DFT results

1. Si(100)-(2×1):F with F–Si–Si–F dimers, I atom (bonded to Si of the surface) of reacted SiH2I2 (split into FH2ISi (with F from the slab, with no bond to the surface) and I (on Si)), coverage = 0.85/nm2: r²SCAN on r²SCAN+rVV10 geometries (remark: other products may be lower) ground-state q_Bader(I) -0.47 e, final-state Bader charge of I, including the core-hole charge 0.12 e, Bader electron gain ΔN of the adsorbate in response to core ionization (overestimates the transferred charge) 0.37